formula, space group, method, remark, maximum zone-center phonon frequency (no LO-TO splitting) [1/cm]
oxalic acid (C2H2O4), "P2_1/c, No. 14", PBEsol+D3, without LO-TO splitting, 1945
Cs2CuInCl6, Fm-3m, DFT (PBEsol), without LO-TO splitting, 251
MgY3N, "Pm-3m, No. 221", DFT (PBEsol), without LO-TO splitting, 348
CaYAuAg, F-43m, MACE-MPA-0 (machine-learned potential), without LO-TO splitting, 165